{"compound": "SiO₂/Si(001) under 1.5% biaxial compressive strain", "system": "Si atom (bonded to 3 Si at 2.36 to 2.38 Å; 0.0 Å from the defect's centre; 0.5 Å into the Si from the interface) at a Si dangling bond (backed by three Si) (charge -1; 0.5 Å into the Si from the interface) in a stack", "method": "r2SCAN ΔSCF on HSE06 geometries", "remark": "atoms' shifts narrowly missed their lab check; one small model of the interface; the frozen core made Si's shifts 12% too large in test molecules", "ΔBE(Si 2p) vs. the interior mean of defect-free Si [eV]": -1.38}